First-principles data

## gaseous Cr(C7H8)(C7H5N) (C7H8 has SMILES Cc1ccccc1, C7H5N has SMILES N#Cc1ccccc1), from the crystal with space group Pbca, 8 formula units per primitive cell
r2SCAN on an unrelaxed geometry taken from a crystal results
energy of the S = 1 state relative to the S = 0 state: 132 kJ/mol
energy of the S = 2 state relative to the S = 0 state: 345 kJ/mol